- Y₅Rh₄Ir(001) slab [P4/mmm], terminated by a half-occupied layer of Rh, with Y, Rh, Y and Ir beneath: r2SCAN workfunction 3.60 eV
- MgZr3N [Pm-3m], (110) surface, ending in 2 Zr over MgZrN: r2SCAN workfunction 3.07 eV
- FePd₃Pt₄(101) slab [I4/mmm], Fe-terminated, with Pt beneath: r2SCAN workfunction 4.76 eV
- Sc₃ZnAl₃Ge₂(0001) slab [P-62m], Sc₃Zn-terminated, with Al₃Ge₂ beneath: r2SCAN workfunction 3.94 eV
- L12 MnZn₃(111) slab, MnZn₃-terminated, with MnZn₃ beneath: r2SCAN workfunction 4.47 eV
- Fe2NiPd [P4/mmm], (001) surface, ending in NiPd over 2 Fe: r2SCAN workfunction 4.47 eV
- Sr2Rh3IrSb4 [P-4m2], (101) surface, ending in half a plane of Sr over RhSb: r2SCAN workfunction 3.09 eV
- Mn₁₁Pd₂₁(111) slab [P4/mmm], Mn₄Pd₁₂-terminated, with Mn₇Pd₉ beneath: r2SCAN workfunction 4.64 eV
- η-carbide-type Zr₄Pd₂O(100) slab, terminated by 4 Zr, with Zr beneath: r2SCAN workfunction 3.52 eV
- BaNi4O8 [R-3m], (01-15) surface, ending in 2 O over BaNi2: r2SCAN workfunction 4.00 eV
- hP12-tungsten diboride(10-10) slab [P6₃/mmc], W₂B₃-terminated, with W₂B₃ beneath: r2SCAN workfunction 4.69 eV
- Hf₃Ge(100) slab [P4₂/n], Hf-terminated, with Ge and Hf beneath: r2SCAN workfunction 3.62 eV